Computed values

| formula | system | functional | remark | lowest-energy removal cost among the sites examined, any ligands taken off the surface [eV] |
|---|---|---|---|---|
| HBr/Si(100) at a coverage of 6.8 HBr per nm², starting from the clean p(2×2) buckled-dimer surface | removal of one surface atom as SiHBr2(g), surface unit cell of 1.18 nm² | HSE06//r²SCAN+rVV10 | not checked against measurements; a rebuilt layer, which a real surface needn't reach; an upper bound | 2.40 |